DFT results

| formula | space group | theory | theoretical minimum direct band gap [eV] | experimental value |
|---|---|---|---|---|
| hexagonal BaSe | P6<sub>3</sub>mc | HSE06 hybrid DFT | 3.111 | BaSe (phase not stated): smallest direct gap 3.66 eV (2 K, at X) |
| rhombohedral Sr<sub>3</sub>N<sub>2</sub> | R-3c | HSE06 hybrid DFT | 1.175 | - |